a mean-field microkinetic model on RPBE//rev-vdW-DF2 (worse than guessing on published processes) predicts that molybdenum thermal ALD on the Mo(111) surface by alternating MoOCl$_4$ and H$_2$O pulses (doses: 10 Pa for 2 s then 100 Pa for 10 s, with 5 s purges) (remark: this model missed its lab check; a real surface may go on oxidising; saturation is unsure, as dense layers rebuild the surface; etching; that may be false, as this functional puts deposition too far uphill; etching may be this functional's error) has a net Mo growth per cycle (200 °C) of -3.1 atoms/nm², a net Mo growth per cycle (300 °C) of -98 atoms/nm² and a net Mo growth per cycle (400 °C) of -5100 atoms/nm².